Calculations on FeBi2F8 (C2/m, monoclinic) with SOGGA11 yield a calculated widest gap near the Fermi level of 1.637 eV and a calculated gap between filled and empty levels of 0.194 eV.

With WC, we obtain for phosphorus incorporated on the arsenic sublattice (site 6 of 6) in InAl2As3 (P1, triclinic) (1 out of 12) a calculated widest gap near the Fermi level of 0.923 eV and a calculated gap between filled and empty levels of 0.923 eV.

Calculations on Rb5SrK2Zn4Ge4 (P1, triclinic) (dopant pair: middle) with r²SCAN (remark: doubtful) yield a calculated widest gap near the Fermi level of 0.306 eV.

With PBE0-1/3, we obtain for sodium incorporated on the lithium sublattice in LiBaBO3 (P2_1/c, monoclinic) (1 out of 4) a calculated widest gap near the Fermi level of 7.607 eV and a calculated gap between filled and empty levels of 7.607 eV.

With HSE06, we obtain for neutral hydrogen in an interstitial position in K2PdTe2 (C2/m, monoclinic) (calculated in a cell of 35 atoms) a calculated widest gap near the Fermi level of 0.590 eV and a calculated gap between filled and empty levels of 0.000 eV.

Calculations on Mo2S3Te (P-3m1, trigonal) with HSE06+D3(BJ) yield a calculated widest gap near the Fermi level of 0.737 eV and a calculated gap between filled and empty levels of 0.737 eV.

Calculations on a neutral Al interstitial in InGa5Al2N8 (P-4m2) (32-atom cell) with r²SCAN yield a calculated widest gap near the Fermi level of 1.534 eV and a calculated gap between filled and empty levels of 0.000 eV.

With optB88-vdW, we obtain for SrLaAuSTe2 (Cmcm, orthorhombic) a calculated widest gap near the Fermi level of 0.794 eV and a calculated gap between filled and empty levels of 0.794 eV.

With HSE06, we obtain for cadmium incorporated on the silicon sublattice (site 2 of 2) in SiO2 (Ibam, orthorhombic) (x_Cd = 16.7%) a calculated widest gap near the Fermi level of 3.282 eV, a net spin moment of the cell of 2 μB and a largest spin moment on one atom of 0.603 μB. Experiment gives undoped SiO2 (amorphous, fused silica) a band gap of 9.0 eV (298 K).

With HSE06+D3(BJ), we obtain for a neutral lanthanum-site vacancy in LaHCl2 (R3m, rhombohedral) (calculated in a cell of 28 atoms) (remark: doubtful) a calculated widest gap near the Fermi level of 2.723 eV.

With evGW@r2SCAN, we obtain for silicon incorporated on the oxygen sublattice in 3R-YCuO2 (x_Si = 12.5%) a calculated widest gap near the Fermi level of 1.124 eV and a calculated gap between filled and empty levels of 1.124 eV. Experiment gives undoped YCuO2 (phase not stated) an optical gap of 3.5 eV.

With r2SCAN+rVV10, we obtain for a neutral aluminum-site vacancy (site 1 of 2) in YInAl2N4 (I-4, tetragonal) (calculated in a cell of 40 atoms) a calculated widest gap near the Fermi level of 0.933 eV and a calculated gap between filled and empty levels of 0.372 eV.